When K2SrZn2Se3S (P-1) is calculated with SevenNet-0 (machine-learned potential), the compression modulus is 23 GPa.

When MgZrN2 (I4_1/amd) is calculated with LDA, the compression modulus is 209 GPa.

When LiAgSO4 (I-4) is calculated with MACE-MPA-0 (machine-learned potential), the compression modulus is 40 GPa.

When Ag2Sb2MnSe6 (C2/m) (on the lattice of Ag2Sb2MnS6) is calculated with PBEsol, the compression modulus is 94 GPa.